Simulation summary

reaction MoCl* + H* → Mo* + HCl* on Mo/Si-terminated tetragonal MoSi2(110); harmonic transition-state theory on RPBE//rev-vdW-DF2 (remark: a lower minimum lies just before the saddle); log10 of the forward rate constant in s⁻¹ (200 °C, per site at unit coverages): -9.8; log10 of the forward rate constant in s⁻¹ (300 °C, per site at unit coverages): -5.9; log10 of the forward rate constant in s⁻¹ (400 °C, per site at unit coverages): -3.1
reaction CoCl2* + SiI3* → CoCl* + SiClI3* on the Co/Si-terminated CoSi(100) surface; harmonic transition-state theory on RPBE//rev-vdW-DF2 (remark: only an estimate, as no saddle converged; further bonds break past the saddle); log10 of the forward rate constant in s⁻¹ (200 °C, per site at unit coverages): 6.1; log10 of the forward rate constant in s⁻¹ (300 °C, per site at unit coverages): 7.3; log10 of the forward rate constant in s⁻¹ (400 °C, per site at unit coverages): 8.2
reaction Mo(PhEt)* + O* → Mo* + cyclo[C(CH2CH3)CHCH(O)CHCHCH]* on Mo(111), PhEt: ethylbenzene; harmonic transition-state theory on rev-vdW-DF2 (remark: this method missed its lab check on barriers; the saddle is only one stage's, and another may be higher; DFT didn't follow the whole path; an earlier saddle may be higher); log10 of the forward rate constant in s⁻¹ (200 °C, per site at unit coverages): -12.2; log10 of the forward rate constant in s⁻¹ (300 °C, per site at unit coverages): -7.8; log10 of the forward rate constant in s⁻¹ (400 °C, per site at unit coverages): -4.8; log10 of the backward rate constant in s⁻¹ (300 °C, per site at unit coverages): 7.2
CHNC(CH3)NC* dissociation to CNC(CH3)NC* + H* at the (111) surface of rhodium; harmonic transition-state theory on RPBE//rev-vdW-DF2 (remark: no saddle, as the path falls straight to the products); log10 of the forward rate constant in s⁻¹ (200 °C): 8.0; log10 of the forward rate constant in s⁻¹ (300 °C): 9.0; log10 of the forward rate constant in s⁻¹ (400 °C): 9.6; log10 of the backward rate constant in s⁻¹ (300 °C, per site at unit coverages): 3.4